Computed values

compound	case	functional	remark	result
additional lithium atom in the amorphous GeO2 matrix	net charge +1, mean of per-cell minimum-energy sites	r2SCAN	a learned potential made the glass	Li Bader charge 0.93 e; total spin moment M_tot 0 μB
one Li adatom on free-standing monolayer 1H-MoS2 with a 21.8° pentagon-heptagon tilt boundary containing Mo-Mo bonds	in its adsorbed configuration	r2SCAN+rVV10	-	Li Bader charge 0.90 e; Hirshfeld moment on Li 0.00 μB; total spin moment M_tot 1 μB; minimum Li–S separation 2.44 Å; minimum Li–Mo separation 2.99 Å